Calculated properties

Crystal  Space group  Functional  Remark  Enthalpy of formation [eV per atom]
SrSnGe  P-6m2  GGA-PBEsol  -  -0.5
NbMoN (niobium molybdenum nitride)  No. 156  GGA-PBE  doubtful: it includes the strain energy of another functional's geometry  -0.5